{"formula": "tetragonal P42/nmc Hf₀.₅Zr₀.₅O₂ with La substituting 6.25% of the cation sites and F substituting 3.12% of the anion sites", "case": "stress-free, one quasi-random Hf15Zr15La2O62F2 cell", "xc": "r2SCAN+rVV10", "remark": "not checked against measurements", "average ion-clamped dielectric constant ε∞": 4.84}
{"formula": "gas-phase dissociation RuCpMe(CO)2⁺ → RuCp(CO)2⁺ + CH3", "xc": "ωB97M-V//ωB97X-D3(BJ)", "remark": "not checked against measurements", "0 K dissociation energy [eV]": 1.41}
{"formula": "C on Si's site near the interface of SiO2 on the polar faces of 4H-SiC", "case": "0.8 Å into the 4H-SiC from interface 1, the Si face, (0001), of 4H-SiC against SiO2, at a site bonded to 3 C + 1 O", "xc": "HSE06 hybrid DFT", "remark": "one site in one model; not converged with the cell's size; this method missed its lab check; includes rebonding", "total mass-weighted displacement, 0/-2 [amu^½ Å]": 10.9}
{"formula": "orthorhombic TiSi₂", "sg": "#63", "case": "migration of a lattice Ti atom into a neighboring V_Ti site, 3.31 Å jump with fractional vector 0, -0.21, 0.5", "xc": "r2SCAN meta-GGA", "remark": "not checked against measurements", "migration energy Em [eV]": 5.03}
{"formula": "gaseous Rh(allyl)3", "case": "name: tris(allyl)rhodium", "xc": "binary-encounter-Bethe (BEB) theory on Hartree-Fock orbitals with an ωB97M-V threshold", "remark": "not checked against measurements; Hartree-Fock's electronic state may differ from DFT's", "peak electron-impact total ionization cross section (TICS) [Å²]": 27.6, "electron energy at the peak of the ionisation cross section [eV]": 75}
{"formula": "Cu2O", "sg": "Pn-3m", "case": "Cr on Cu's site", "xc": "HSE06 hybrid DFT", "remark": "this method missed its lab check", "maximum stable charge state [e]": 1, "lowest stable charge state [e]": 0.00}
{"formula": "cubic Cu", "sg": "#225", "case": "A-type step on the (111) surface, unreconstructed, one layer high", "xc": "DFT (PBEsol)", "remark": "the same calculation in r2SCAN+rVV10 missed its lab check; not resolved from 1", "step energy ratio β/β_B (per unit length, B = close-packed step with a triangular microfacet)": 1.05}
{"formula": "dipolar dissociation (DD) channel e⁻ + In(O₂CH)₃ → [O₂CH]⁻ + [In(O₂CH)₂]⁺ + e⁻ (gas phase)", "xc": "PBE0-D3(BJ)//ωB97X-D3(BJ)", "remark": "not checked against measurements", "thermodynamic threshold energy at 0 K [eV]": 8.07}
{"formula": "gaseous Rh(acac)", "case": "name: (acetylacetonato)rhodium", "xc": "ωB97M-V//ωB97X-D3(BJ)", "remark": "a ground state's spin is unsure; spin-contaminated", "Rh 5s character of the excess-electron orbital in the relaxed anion [%]": 55, "Rh 4d character of the excess-electron orbital in the relaxed anion [%]": 40, "portion of the geometry-optimised anion's extra-electron orbital falling outside the shells occupied in the free atoms [%]": 5, "r_rms of the extra electron's orbital in the relaxed anion [angstrom]": 2.1}
{"formula": "Si₂Cl₆ on Si-terminated Mo₃Si(110)", "xc": "rev-vdW-DF2", "shortest Cl-Mo distance (adsorbate Cl, surface Mo) [angstrom]": 2.80, "longest Cl–Si bond in the adsorbed species [angstrom]": 2.09, "silicon–silicon bond length in the adsorbate [angstrom]": 2.35}
{"formula": "gas-phase EI fragmentation WHCl₃ + e⁻ → [WCl₃]⁺ + H + 2e⁻", "xc": "r2SCAN-D4//ωB97X-D3(BJ)", "remark": "not checked against measurements; a ground state's spin is unsure", "thermodynamic threshold energy at 0 K [eV]": 10.94}
{"formula": "Ga-Zn-O in the amorphous phase (Ga:Zn at. ratio 1:2)", "case": "O atom (bonded to 3 Ga; 3.83 Å from the defect) at interstitial H (charge -1; as a hydroxyl; nearest metals Zn at 2.4 Å, Ga at 2.4 Å, Zn at 2.4 Å, Zn at 2.7 Å and Zn at 2.7 Å)", "xc": "HSE06 on r2SCAN geometries", "remark": "such values missed their lab check; a learned potential made the glass; metals trap two of the electrons, and in HSE06 such forms are almost never as stable as charge +1", "¹⁷O quadrupole coupling constant (C_Q) [MHz]": 6.28}
{"formula": "the gas-phase dissociative ionization e⁻ + OMCTS → C8H23O4Si4 (SMILES [CH2][Si]1(C)O[Si](C)(C)O[Si](C)(C)O[Si](C)(C)O1) + H⁺ + 2 e⁻", "case": "parent molecule: octamethylcyclotetrasiloxane", "xc": "B2GP-PLYP-D3(BJ)//ωB97X-D3(BJ)", "remark": "not checked against measurements", "thermodynamic threshold energy at 0 K [eV]": 17.82}
{"formula": "the gas-phase dissociative electron attachment e⁻ + GaCl3(AsH3) → GaCl2(AsH3)⁻ + Cl", "xc": "ωB97M-V//ωB97X-D3(BJ)", "remark": "not checked against measurements", "thermodynamic threshold energy at 0 K [eV]": 1.34}
{"formula": "Cl⁻ production by DEA to gas-phase GaCl(NH₂) with Ga(NH₂) as the neutral fragment", "xc": "CCSD(T)//ωB97X-D3(BJ)", "remark": "not checked against measurements", "thermodynamic threshold energy at 0 K [eV]": -1.15}
{"formula": "clean Rh(111)", "case": "C atom (in C6H18HfN3; bonded to 3 H and N; C-N 1.45 Å) of the adsorbed product of the step Hf(NMe2)4 → Hf(NMe2)3* + NMe2*, coverage 1.01 per nm²", "xc": "PBEsol ΔSCF on r2SCAN+rVV10 geometries", "remark": "not checked against measurements; the product may have lower forms; the hole is probably overscreened in this small cell", "BE(C 1s) + Φ(adsorbate-free surface) − BE(C 1s, C bonded to 3 H and N in Hf(NMe2)4 gas) [eV]": -0.15}
{"formula": "reaction Si3H8* → SiH3SiH2SiH2* + H* on Si-terminated ZrSi2(021) (axes c < a < b)", "xc": "r2SCAN+rVV10//rev-vdW-DF2", "remark": "the same calculation in rev-vdW-DF2 missed its lab check", "energy of the activated complex relative to the reactant in the gas phase [eV]": -0.61}
{"formula": "single H atom trapped in an O vacancy in low-density amorphous InGaZnO₄ (5.24 g cm⁻³)", "case": "mean over sites, Fermi level at the conduction band minimum, against ½O2 and ½H2", "xc": "HSE06 hybrid DFT", "remark": "a learned potential made the glass; not checked against measurements; some of its traps are shallow in r2SCAN, and may ionise in a larger cell", "formation energy of the defect in the -1 charge state [eV]": 4.21}
{"formula": "acid dissociation C₅H₆N⁺ ⇌ C₅H₅N + H⁺ in water", "case": "ligand, in any protonation state: pyridine", "xc": "r2SCAN-D4/SMD//B3LYP-D4 with no outer waters and a literature proton hydration energy", "remark": "the same calculation in ωB97M-V/SMD missed its lab check; the method's mean absolute error on like measurements is 3.4 log units", "−log₁₀ Ka (T = 25 °C)": 5.1}
{"formula": "monoclinic GaAl₇N₈", "sg": "#8", "case": "platinum substituting for aluminum, an ordered alloy, on the 2a site with 4 N neighbours at a mean 1.90 Å", "xc": "r2SCAN with HSE06 band edges", "remark": "such peaks were too low in GaN", "photoluminescence peak energy for radiative recombination of a valence-band hole with the defect in charge state -1 [eV]": 2.14}
{"formula": "am-In₂O₃", "case": "In atom (with a share of the trapped electrons; neighbours O at 2.18, 2.20, 2.25 and 2.29 Å; nearest metal In at 2.93 Å; 4.2 Å from the defect) at interstitial H (charge -1; as a hydroxyl; nearest metals In at 2.6 Å, In at 2.7 Å, In at 3.0 Å, In at 3.2 Å and In at 3.2 Å)", "xc": "r2SCAN meta-GGA", "remark": "a learned potential made the glass; it may ionize in a larger cell; metals trap two of the electrons, and in HSE06 such forms are almost never as stable as charge +1; includes a lasting rearrangement of the glass", "increase in s-electron count within the atomic sphere relative to the same atom without the defect": 0.10}
{"formula": "the gas-phase dissociative ionization e⁻ + InMeF2 → InMeF + F⁺ + 2 e⁻", "xc": "r2SCAN-D4//ωB97X-D3(BJ)", "remark": "not checked against measurements", "thermodynamic threshold energy at 0 K [eV]": 22.22}
{"formula": "wurtzite AlN", "case": "calcium substituting for aluminum, charge -1, no free-carrier scattering, 1e20 defects/cm³, averaged over directions", "xc": "PBEsol (partly with r2SCAN force constants) + T-matrix and Boltzmann transport", "remark": "the same calculation in r2SCAN missed its lab check on dopants that give free carriers; the defect's scattering is probably a little low", "lattice thermal conductivity suppression (1 − κL/κL,0) at 300 K [%]": 52, "additional thermal resistivity at 300 K [m K/kW]": 3.5}
{"formula": "Si-Ge bond breaking by F⁻(aq) in SiGe modeled as a SiH(SiH₃)₂-GeH₃ cluster", "case": "3 further explicit waters, etchant at 1 mol/L, an alternative to the lowest path found, direct path with no adduct", "xc": "ωB97M-V/C-PCM//B3LYP-D4", "remark": "this method missed its lab check; ωB97M-V's barriers for Ge and SiGe are far above those from measured etch rates", "effective activation Gibbs energy at 25 °C (maximum rise above the lowest preceding minimum, reactants included) [kJ mol⁻¹]": 86.0}